Q: What does DFT-r2SCAN give for the recoil ejection of GeCl3 from the surface of (100) germanium substrate, originally bare with buckled dimers in a p(2×2) pattern, that has taken up 9.4 × 10¹⁴ Cl atoms cm⁻² (kick along the outward normal to the group GeCl3 as a whole, which has 1 Ge-Ge bond to the surface and whose Ge lies 1.39 Å below the highest atom, 1.28 nm² cell at 0 K)?
A: The length of its Ge-Ge bond to the surface (before the kick) is 2.47 Å, the mean r(Ge-Cl) in the group before the kick is 2.14 Å and the initial net Bader charge of the group is -0.11 e.